Simulation summary

a single Cu adatom on two layers of pseudomorphic Co on Rh(111) was studied in GGA-PBEsol (remark: the adatom is metastable, as it's lower once it enters or rearranges the surface; the added element's arrangement is assumed), where its distance to the closest Co atom at the energetically most favorable site equals 2.35 Å, its height above the topmost atom of the clean surface at the most stable adsorption site equals 1.66 Å, its Bader charge at the most stable site equals -0.08 e and its adatom local spin magnetic moment, magnitude, by Hirshfeld analysis at the energetically most favourable site equals 0.11 μ_B.